DFT results

Cd2SnO4 [Pbam, orthorhombic], Li at the Sn position (Li_Sn), sublattice concentration 1/4 by r²SCAN+D3(BJ)-ATM -> net spin magnetization integrated over the cell 3 μ_B, largest local spin magnetic moment μ_spin 0.409 μ_B
Ti5Rh4Pt [P4/mmm], (101) surface, 11.4 Å film by r²SCAN+D3(BJ) (remark: doubtful: it includes the strain energy of another functional's geometry) -> surface energy per unit area 2.73 J/m^2
Cs2SrSn2S4 [C2/m, monoclinic] by PET-OMat-S (machine-learned potential) -> formation enthalpy -1.12 eV/atom
Ni2As [Fm-3m], (111) surface, 6.2 Å film by LDA -> work function Φ 4.60 eV